Computed values

Ag2Ga2SO3 [C2]
functional: SevenNet-l3i5 (machine-learned potential)
remark: doubtful: the cell and its end members may not have kept one structure
enthalpy of mixing ΔH$_{mix}$ from the I$\bar{4}$2d end members AgGaS$_2$ and AgGaO$_2$: 15.52 meV/atom